DFT-HSE06 predicts that a Sr-on-Zr substitution adjacent to a F-on-O substitution in monoclinic zirconia in #14 (charge 0, spin 1/2, on the O site with 3 Zr at a mean 2.09 Å, about C1 symmetry, nucleus: Zr with 7 O at 2.04 to 2.31 Å, 3.94 Å from the atom with the most spin) (remark: this charge is never the stable one; the isotropic part is numerically unsure by about 3 MHz; the isotropic part lacks core polarization) has a smallest-magnitude principal value of the ⁹¹Zr hyperfine tensor of -5.03 MHz, an A(⁹¹Zr) principal value (middle in magnitude) of -5.14 MHz and a largest-magnitude principal value of the ⁹¹Zr hyperfine tensor of -16.7 MHz.